Computed values

| formula | symmetry | system | method | result |
|---|---|---|---|---|
| Ca-Ta co-doped wurtzite GaN with 4.17% Ca and 2.08% Ta on the cation sites | - | stress-free, one quasi-random Ga45Ca2TaN48 cell, lowest unconstrained path found for polarization reversal in 48 formula units | r2SCAN+rVV10 | volume per cation site (at the transition state) 23.77 Å³; c/a ratio (at the transition state) 1.647; calculated band gap (at the transition state) 1.94 eV |
| PtSi | Pnma | free-standing 0.9 nm thick (010) film, 5 atomic layers | DFT (r2SCAN) | density of states at the Fermi level 0.274 states/(eV atom) |